First-principles data

formula	space group	system	functional	smallest gallium–selenium separation at maximum stress between atoms that were neighbours at zero strain [angstrom]	d$_{max}$(Ga–Se) at peak stress over pairs that are neighbors at zero strain [angstrom]	smallest gallium–arsenic separation at maximum stress between atoms that were neighbours at zero strain [angstrom]	d$_{max}$(Ga–As) at peak stress over pairs that are neighbors at zero strain [angstrom]
gallium(III) arsenide (GaAs)	F$\bar{4}$3m	ordered alloy with selenium at a site fraction x = 1/8 on the arsenic sublattice, Ga$_{8}$As$_{7}$Se (F$\bar{4}$3m), uncharged cell, stretched in the [111] direction with all other strains free to relax	r2SCAN	2.54	3.17	2.43	2.78